compound & space group & method & largest principal refractive index at 532 nm \\
\hline
SnTa₂O₆ & P2/c, #13 & r²SCAN with the gap of HSE06, with independent particles & 2.42 \\
ordered Zr₀.₇₅Ti₀.₂₅OS & R3, #146 & r²SCAN with the gap of HSE06, with independent particles & 2.90 \\
LiCaMgPTe & P3m1, #156 & r²SCAN with the gap of HSE06, with independent particles & 2.88 \\
ordered PbHf₀.₇₅Ti₀.₂₅O₃ & Pc, #7 & r²SCAN with the gap of HSE06, with independent particles & 2.44 \\